Task: estimate the PBEsol result for N_O (site 1 of 3) in tantalum pentoxide (Cmmm) (5% N doping).
Answer: M_tot per cell 1 μ_B and largest local spin magnetic moment μ_spin 0.496 μ_B

Task: estimate the rSCAN result for In2AlPAs2 (Cm).
Answer: reciprocal of the direction-averaged inverse hole effective mass 0.147 m0

Task: estimate the PBEsol+SOC result for the (11-20) surface of Cu2AsBr (P3m1) (8.9 Å film).
Answer: electron work function 5.0 eV

Task: estimate the PBEsol result for MgZn3O4 (Amm2) (remark: doubtful).
Answer: average electronic part of the relative permittivity 4.212 and static refractive index n(0) averaged over directions 2.052